| Formula | Symmetry | Case | Theory | Remark | Surface energy γ [J m-2] |
|---|---|---|---|---|---|
| Pu (110) surface | Fddd | 10.3 Å film | r2SCAN+SOC | doubtful: it includes the strain energy of another functional's geometry | 1.67 |
| Mg4YPt2 | P42/mnm | (001) surface, 11.1 Å film | hybrid DFT (HSE06) | doubtful: it includes the strain energy of another functional's geometry | 1.10 |
| Ga3PSb2 (11-20) surface | P3m1 | 8.3 Å film | DFT (PBEsol) | - | 0.52 |
| Ba3Pd2Zn4 (001) surface | C2/m | 8.8 Å film | DFT (r2SCAN) | - | 0.50 |
| MgPt2Y (110) surface | Fm-3m | 4.7 Å film | hybrid DFT (HSE06) | doubtful: it includes the strain energy of another functional's geometry | 0.99 |
| Al2La3Sn2 (100) surface | Immm | 11.0 Å film | DFT (PBEsol) | - | 1.08 |
| Pb4SnS5 | R-3m | (11-20) surface, 4.2 Å film | DFT (PBEsol) | - | 0.24 |
| GeMn2Rh3 (11-20) surface | P-3m1 | 4.2 Å film | hybrid DFT (HSE06) | doubtful: it includes the strain energy of another functional's geometry | 1.80 |
| L12 Rh3V (311) surface | - | 6.8 Å film | hybrid DFT (HSE06) | doubtful: it includes the strain energy of another functional's geometry | 2.81 |
| Al2Cu (010) surface | P2_1/m | 9.7 Å film | DFT (r2SCAN) | - | 1.06 |
| Ag2Cu7 (11-20) surface | R-3 | 4.6 Å film | PET-OMat-S (machine-learned potential) | - | 1.29 |
| NSc2 (11-20) surface | R-3m | 6.4 Å film | DFT (r2SCAN) | - | 1.76 |